We ran HSE06 on a sodium dopant on a germanium site (Na_{Ge}) (6-fold site) in γ-germanium(IV) nitride (1 in 12) and found that its calculated largest E_g near the Fermi energy is 0.760 eV, its calculated gap between the highest occupied and lowest unoccupied levels is 0.000 eV, its total magnetic moment per cell is 3 μB and its maximum site-projected spin moment is 0.402 μB.